DFT results

CsYbGeS3 in Cmcm was studied in DFT-HSE06, where its calculated band-gap energy equals 0.0 eV.
Within DFT-r2SCAN, FeMnCaP₂ in I4̄m2, no. 119 is found to have a principal EFG component V_zz at the Ca site of -0.67 ×10²¹ V/m², an asymmetry parameter of the electric field gradient at Ca of 0.00, a Ca quadrupolar coupling magnitude of 0.663 MHz, a maximum calcium nuclear quadrupole resonance (NQR) frequency of 0.142 MHz, a principal EFG component V_zz at the Mn site of 3.21 ×10²¹ V/m² and an asymmetry parameter of the electric field gradient at Mn of 0.00.
ordered Ba₀.₇₅Ca₀.₂₅Se in P4/mmm, no. 123 was studied in r2SCAN+rVV10, where its effective mass of electrons equals 0.45 m₀.
Within r2SCAN+rVV10, C₁₀H₁₃BiI₂O₂ in C2/c, no. 15 is found to have an E_form of -0.2 eV atom⁻¹.
Within DFT-r2SCAN, NaLiGd2F8 in Cmcm is found to have a ΔE_hull of 24 meV/atom, a cohesive energy of 5.43 eV atom⁻¹ and a density ρ of 5.21 g/cm^3.
193Ir Mössbauer spectroscopy of AgIrCa₃ in Fmmm, no. 69 was studied in DFT-r2SCAN, where its isomer shift at Ir nuclei with respect to a metallic Ir absorber equals 1.69 mm/s.
Within r2SCAN+U, PbCoSe₂O₈ in C2/m, no. 12 is found to have a Bader partial charge averaged over Pb sites of 1.58 e, a Bader partial charge averaged over Co sites of 1.52 e, a Bader partial charge averaged over Se sites of 2.97 e and a Bader partial charge averaged over O sites of -1.13 e.
CdLu₃N in Pm3̄m, no. 221 was studied in DFT-r2SCAN, where its volume per atom equals 20 Å³/atom.
Ga₂Rh₅NbY₂ in P4/mbm, no. 127 was studied in DFT-r2SCAN, where its 4s-projected electron count per Ga site in the occupied bands equals 1.1, its mean energy of the filled gallium 4s states measured from the Fermi level equals -7.46 eV, its 4p-projected electron count per Ga site in the occupied bands equals 2.1 and its mean energy of the filled gallium 4p states measured from the Fermi level equals -3.59 eV.
Within r2SCAN+rVV10, PaYNaS₄ in Imma, no. 74 is found to have an on-site magnetic moment m_Pa of 0.92 μB.
Within DFT-r2SCAN, TiFeAl2 in F-43m is found to have a lightness in the CIE L*a*b* color space of 77, a redness (a*) of 2, a yellowness (b*) of 3 and a C* of 3.
Within DFT-r2SCAN, Nb2FeCoIr2Zn2 in P-4m2 is found to have a largest on-site spin moment (sphere-integrated) of 2.54 μB.
LaLuO3 in Pnma was studied in DFT-r2SCAN, where its energy offset between the first and second valence bands equals 0.00 eV.
Within DFT-r2SCAN, CaRb₆O₄ in P6₃mc, no. 186 is found to have an energy offset between the first and second valence bands of 0.08 eV.
Ba4RhIn in C2/c was studied in DFT-r2SCAN, where its Ba 5d partial density of states at the Fermi level per eV per Ba atom equals 0.46, its Rh 4d partial density of states at the Fermi level per eV per Rh atom equals 0.23, its In 5s partial density of states at the Fermi level per eV per In atom equals 0.018 and its In 5p partial density of states at the Fermi level per eV per In atom equals 0.46.
YLiNaCl₅ in C2/c, no. 15 was studied in r2SCAN+rVV10 shifted to the HSE06 gap, where its refractive index extrapolated to infinite wavelength equals 1.66, its ε_∞ equals 2.76, its real part of the complex refractive index at 589 nm equals 1.69, its static electronic birefringence equals 0.020, its birefringence at 589 nm equals 0.022 and its ν_d equals 42.
SnPt₂Ge₂ in C2/m, no. 12 was studied in DFT-r2SCAN, where its elastic stiffness constant C44 equals 79.9 GPa, its elastic stiffness constant C55 equals 55.6 GPa, its elastic stiffness constant C66 equals 30.1 GPa, its elastic stiffness constant C15 equals -17.3 GPa, its elastic stiffness constant C25 equals 11.9 GPa and its elastic stiffness constant C35 equals -26.5 GPa.
CuSrBaS₃ in Cmcm, no. 63 was studied in r2SCAN+rVV10, where its K_0 equals 36 GPa.
Within DFT-r2SCAN, Sc8PTe3Se3 in R-3m is found to have an ε_2^inter(0.5 eV) of 62, an ε_2^inter(0.75 eV) of 29, an ε_2^inter(1 eV) of 18, an ε_2^inter(1.25 eV) of 15, an ε_2^inter(1.5 eV) of 14 and an ε_2^inter(2 eV) of 8.0.
ZnPdZr₂ in P4/mmm, no. 123 was studied in DFT-r2SCAN, where its lightness in the CIE L*a*b* color space equals 77, its redness (a*) equals 1, its yellowness (b*) equals 9 and its C* equals 9.
Nb₂ScGe₂ in P4/mbm, no. 127 was studied in DFT-r2SCAN, where its 3d-projected electron count per Sc site in the occupied bands equals 1.9, its mean energy of the filled scandium 3d states measured from the Fermi level equals -1.59 eV, its 4d-projected electron count per Nb site in the occupied bands equals 4.5, its mean energy of the filled niobium 4d states measured from the Fermi level equals -2.04 eV, its 4s-projected electron count per Ge site in the occupied bands equals 1.2 and its mean energy of the filled germanium 4s states measured from the Fermi level equals -9.35 eV.
Within r2SCAN+U, Mn₃Sr₅O₁₂F in P6₃/m, no. 176 is found to have an average Bader volume of Sr of 16.9 Å³, an average Bader volume of Mn of 7.7 Å³, an average Bader volume of O of 15.9 Å³ and an average Bader volume of F of 19.0 Å³.
AuBaSb₃ in P2₁/m, no. 11 was studied in r2SCAN+rVV10, where its unscreened Drude plasma energy equals 4.44 eV, its minimum unscreened plasma energy over polarizations equals 1.50 eV, its energy of the lowest-lying plasmon equals 11.77 eV, its Q_LSP (−ε′/ε″) at 633 nm equals 0.04, its solar energy absorption of an opaque layer equals 43 % and its light transmittance τ_v of a 10 nm layer equals 26 %.
Within r2SCAN+rVV10, C13H16N2S in P-1 is found to have an energy offset between the first and second valence bands of 0.06 eV.